DFT results

Calculations on a neutral missing S atom (v_S) (site 1 of 2) in ordered CdS₀.₈Se₀.₂ (R3̄m) (30-atom supercell, referenced to the pure elements) with DFT-HSE06 (remark: doubtful: it includes the strain energy of another functional's geometry) yield a defect formation energy of 2.83 eV. Calculations on a neutral P-on-As antisite (next to 2 Al and 2 In) in In5AlP4As2 (Pm) (24-atom cell, from the pure elements) with WC (remark: doubtful: it includes the strain energy of another functional's geometry) yield a defect formation energy of -0.05 eV. With DFT-HSE06, we obtain for a neutral Se-on-Sb antisite (Se_Sb) (site 2 of 2) in Sc₅Sb₄Se (Immm) (30-atom supercell, referenced to the pure elements) (remark: doubtful: it includes the strain energy of another functional's geometry) a defect formation energy of -1.12 eV. With MS-B86bl, we obtain for a neutral missing Sc atom (v_Sc) (site 2 of 2) in ScGeSbTe₄ (Cm) (42-atom supercell, referenced to the pure elements) (remark: doubtful: it includes the strain energy of another functional's geometry) a defect formation energy of 4.28 eV. Calculations on a neutral Ag vacancy (site 3 of 3) in Ag5Al (Cmmm) (36-atom cell, Ag-rich) with BEEF-vdW (remark: doubtful: it includes the strain energy of another functional's geometry) yield a defect formation energy of 0.51 eV. With DFT-HSE06, we obtain for a neutral missing Si atom (v_Si) (4-fold site) in Sr₂Pt₄NiSi₃ (P4̄m2) (30-atom supercell, referenced to the pure elements) (remark: doubtful: it includes the strain energy of another functional's geometry) a defect formation energy of 1.55 eV. Calculations on a neutral missing Te atom (v_Te) (site 1 of 4) in MgCd₂SeTe₂ (P3m1) (36-atom supercell, referenced to the pure elements) with DFT-r2SCAN yield a defect formation energy of 3.47 eV. Calculations on a neutral missing S atom (v_S) in AgAlGeS₄ (I4̄) (35-atom supercell, referenced to the pure elements) with DFT-r2SCAN yield a defect formation energy of 2.39 eV.